Calculated properties

Within r²SCAN, Ir on Si's site in β-Si3N4 in P63/m (net spin 1 μB at charge 0 and 2 μB at charge -1) (remark: the spin is unsure; such energies were too low in their lab check) is found to have a vertical luminescence energy for conduction-band electron capture, initial defect charge 0 of 2.05 eV, a vertical optical ionization energy, electron to the conduction band, initial charge state -1 of 3.42 eV, a vertical emission energy for recombination of a valence band hole with the defect in charge state -1 of 1.57 eV and an optical ionization energy (vertical) for hole detrapping from charge 0 of 2.94 eV. the BF₃/Si₀.₅Ge₀.₅(100) adsorption system, clean p(2×2) substrate with buckled dimers (coverage 0.82 per nm², intact) was studied in HSE06-D3//r2SCAN+rVV10 (remark: the same calculation in r2SCAN+rVV10 missed its lab check; one random arrangement of the alloy; at best metastable, as a reacted form is lower in r2SCAN+rVV10), where its ΔE_ads (negative means binding) equals -0.31 eV. Within RPBE//rev-vdW-DF2, C6H6 adsorbed on Ru(10-11) (remark: the same calculation in rev-vdW-DF2 missed its lab check on binding energies) is found to have a Gibbs adsorption energy within the harmonic approximation at 200 °C and 10 Pa of 0.39 eV, a Gibbs adsorption energy within the harmonic approximation at 300 °C and 10 Pa of 0.66 eV and a Gibbs adsorption energy within the harmonic approximation at 400 °C and 10 Pa of 0.93 eV. Within PBE0-D3(BJ), the gas-phase reaction Ag(hfac)(vtms) → Ag(hfac) + SiMe3(vinyl) (hfac: hexafluoroacetylacetonato, vtms: vinyltrimethylsilane) (remark: not checked against measurements) is found to have a ΔH_diss(298 K) of the bond of 135.3 kJ/mol and a ΔS of reaction at T = 298 K and p = 1 bar of 183 J/(mol K).